We ran RPBE on r²SCAN geometries on Mo on Ir's site in Ir in Fm-3m (remark: not checked against measurements) and found that its dissolution energy of Mo, referenced to bulk Mo is -1.23 eV.

When a vacancy of Pb paired with a vacancy of O at the 180° domain wall on (100) in tetragonal PbTiO3 (coherently strained to SrTiO3 in the ab plane, complex in the 0 charge state occupying (0, 0, 0) and (-0.5, -0.5, 0) of the nonpolar parent structure, one every 65 Å² of wall, wall moves with no bowing or kinks allowed) is calculated with PBEsol on r²SCAN+rVV10 geometries (remark: not checked against measurements), the barrier to domain-wall motion in the defect-free reference, same wall area is 0.317 eV.

We ran r²SCAN on HSE06 geometries on the (Sn_Hf–V_O) defect complex in monoclinic HfO2 in P21/c, no. 14 (charge -1, spin 1/2, on the O site with 3 Hf at a mean 2.08 Å, about C1 symmetry, nucleus: Hf with 6 O at 2.03 to 2.24 Å, 3.0 Å from the atom with the most spin) and found that its net unpaired spin inside the atomic Voronoi polyhedron is 0.130 electrons.

We ran ωB97X-D3(BJ) on the transition state of the gas-phase ligand exchange Rh(CH2CHCH2)3 + BCl3 → Rh(CH2CHCH2)2Cl + BCl2CH2CHCH2 (singlet path, step 1 of 2) and found that its interatomic distance R(Rh-C) for the bond cleaved during the reaction is 2.20 Å, its MBO of the Rh–C bond that breaks in the reaction is 1.08, its interatomic distance R(B-Cl) for the bond cleaved during the reaction is 1.90 Å, its MBO of the B–Cl bond that breaks in the reaction is 0.99, its rhodium–chlorine distance for the bond that the reaction forms is 3.58 Å and its Mayer bond order for the rhodium–chlorine bond established in the course of the reaction is 0.08.

When the gas-phase dissociation B(O)Me → BMe + O is calculated with B2GP-PLYP-D3(BJ)//ωB97X-D3(BJ) (remark: not checked against measurements), the D_0 is 9.31 eV.

We ran HSE06 on r²SCAN geometries on an O atom (neighbours Ga at 1.83 Å (which has 4 O), Zn at 2.04 Å (4 O), Zn at 2.11 Å (4 O), In at 2.33 Å (6 O); 2.58 Å from the defect) at interstitial H (charge 0; as H on metal; nearest metals Zn at 1.7 Å, Zn at 2.7 Å, Zn at 2.8 Å, Ga at 2.9 Å and Zn at 3.0 Å) in amorphous InGaZnO4 (remark: a learned potential made the glass; this form is never the stable one in HSE06) and found that its integrated s spin density within the atom's PAW sphere is 0.003 electrons and its p-orbital spin population in the atom's PAW sphere is 0.051 electrons.

When a Zn atom (bonded to 4 O; 2.70 Å from the defect) at interstitial H (charge -1; as a hydroxyl; nearest metals In at 2.4 Å, In at 2.5 Å, Ga at 2.6 Å, Zn at 2.7 Å and Zn at 2.8 Å) in amorphous phase of In-Ga-Zn-O with 3:1:2 cation stoichiometry is calculated with LAK on r²SCAN geometries (remark: such values missed their lab check; a learned potential made the glass; metals trap two of the electrons, and in HSE06 such forms are almost never as stable as charge +1; the sign means little, as η is near 1), the zinc-67 quadrupolar coupling C_Q is 19.7 MHz.

When H2O2 adsorbed on β-Si3N4(0001) with 6.0 F and 6.0 NH per nm² (coverage 0.67 per nm², intact) is calculated with r²SCAN+rVV10, the adsorbate net charge from Bader analysis is 0.02 e and the adsorbate-induced shift of the vacuum level is -0.21 eV.